First-principles data

Crystal	Symmetry	Functional	Result
CoRh6Zn	C2/m	DFT-r2SCAN	shear elastic modulus 117 GPa; modulus of elasticity 303 GPa; Poisson's coefficient ν 0.29; mass density 11.5 g/cc; incompressibility K 243 GPa; AU 0.52
SrGa2Sn	Pnma	DFT-r2SCAN	Re εr at 633 nm wavelength -3.8; imaginary part of the relative permittivity at 633 nm 28
LaFeN3	C2/m, no. 12	r2SCAN shifted to the HSE06 gap	RI (long-wavelength limit) 3.01; ε∞ 9.08; refractive index at a wavelength of 589 nm 4.11; static electronic birefringence 1.171; birefringence at a wavelength of 589 nm 2.311; direct optical absorption onset E_onset at 1 μm⁻¹ 1.79 eV
KNa2BaFeTi3Si4O18	P1, no. 1	r2SCAN+U	E(VB) − E(VB−1) in the spin channel of the valence-band maximum 0.21 eV
CoNi3P2	Ibam	DFT-r2SCAN	Co-3d N(EF) per eV per Co atom 0.64; Ni-3d N(EF) per eV per Ni atom 0.50; P-3p N(EF) per eV per P atom 0.32
Hf3NiCu2Al3	P-62m, no. 189	DFT-r2SCAN	reflectivity for light of wavelength 450 nm 52 %; reflectivity for light of wavelength 550 nm 53 %; reflectivity for light of wavelength 633 nm 54 %; reflectivity for light of wavelength 650 nm 54 %
Gd2MnSbO7	Imma, no. 74	r2SCAN+U	main component Vzz of the EFG tensor at Mn 7.52 ×10²¹ V/m²; quadrupole asymmetry parameter for manganese 0.18; Mn quadrupolar coupling constant CQ (absolute value) 60.0 MHz; highest nuclear quadrupole resonance frequency of manganese 17.9 MHz; main component Vzz of the EFG tensor at Sb 15.0 ×10²¹ V/m²; quadrupole asymmetry parameter for antimony 0.34
La3IrGa3	C2/m, no. 12	DFT-r2SCAN	density of states at the Fermi energy 0.79 per eV per atom